First-principles data

Task: estimate the DFT-r2SCAN result for V₄Zn₅ in I4/mmm.
Answer: volumetric mass density 7.13 g/cm³, energy relative to competing phases 17 meV atom⁻¹, E_coh per atom 2.98 eV/atom and DOS at the Fermi level 0.55 per eV per atom

Q: What does DFT-r2SCAN give for Hᵢ in YTa₃N₆ in P2₁/m?
A: The M_tot(host cell + one H atom) − M_tot(host cell) is 0.00 μB.

Q: What does r2SCAN+rVV10 give for RbSn₃ in P6₃/mmc?
A: The compression modulus is 15 GPa.

Task: estimate the r2SCAN+rVV10 result for Y₃ThBi₄ in Cmmm.
Answer: G 37 GPa and modulus of elasticity 94 GPa